First-principles data

the reaction AlH3(N(CH3)3)* → AlH3* + N(CH3)3* on Ru(0001) precovered with 13.8 Al per nm² (1.02 nm² cell) was studied in RPBE//rev-vdW-DF2 (remark: the surface itself rearranges; no saddle, as the path falls straight to the products), where its E_a,app along the proposed path (gas-phase reactant as reference) equals 0.11 eV.